First-principles data

[r2SCAN meta-GGA] monoclinic lanthanum yttrium sulfide (010) [#11], 11.9 Å slab: surface energy = 0.89 J m⁻²
[GGA-PBEsol] tetragonal Au1 Cu4 (110) [#139], 5.8 Å slab: surface energy = 1.57 J m⁻² [observed: Cu0.8Au0.2 (alloy): mean surface energy 1.16 J/m² (1123 K)]
[HSE06 hybrid DFT] Mg2Rh3In [P4/mmm], (110) surface, 4.4 Å film (remark: doubtful: it includes the strain energy of another functional's geometry): surface energy = 1.60 J m⁻²
[PET-OMat-S (machine-learned potential)] monoclinic Hg1 Na1 Se1 (010) [#12], 5.4 Å slab: surface energy = 0.17 J m⁻²
[r2SCAN meta-GGA] trigonal Cd3 S2 Te1 (11-20) [#156], 8.5 Å slab: surface energy = 0.30 J m⁻²
[LDA (VWN)] LuPb2 [I4/mmm], (100) surface, 11.5 Å film (remark: doubtful: it includes the strain energy of another functional's geometry): surface energy = 0.87 J m⁻²
[MACE-MPA-0 (machine-learned potential)] tetragonal Ir1 O4 Ru1 (110) [#109], 4.5 Å slab: surface energy = 1.54 J m⁻²
[r2SCAN meta-GGA] hexagonal Ga4 Mg1 Yb1 (11-20) [#187], 10.9 Å slab: surface energy = 1.05 J m⁻²